1. Si10GeC (Cm): optB88-vdW (remark: doubtful: it includes the strain energy of another functional's geometry) enthalpy of mixing ΔH_mix from the P3m1 end members Si5C and Si5Ge -1.874 meV atom⁻¹